Compound & System & Theory & Remark & Result \\
\hline
clean copper (111) surface & reaction [I]* + Ru(EtCp)2 → EtCp* + [I]Ru(EtCp) (Ru(EtCp)2 = bis(ethylcyclopentadienyl)ruthenium) at a full inhibitor layer of iodoethane (bound by EtI → C2H5* + I*; 2.7 per nm²), less one molecule per cell,, lateral cell area 1.48 nm², under 10 Pa of gas & transition-state theory on rev-vdW-DF2//r2SCAN+rVV10 & not checked against measurements; an unconfirmed saddle; with estimated vibrations & log10 of the surface reaction rate constant relative to the adsorbed state, k in s⁻¹, T = 250 °C -5.1 \\
interstitial F in a stack of amorphous SiO2 between Ru(0001) electrodes with 1.1 more O per nm² & 3.5 Å inside the electrode from interface 2, 10.5×10¹³ per cm² & HSE06 & one site in one model; run without spin; not checked against measurements & formation energy with EF at the electrode Fermi level, relative to F2 molecules 2.92 eV \\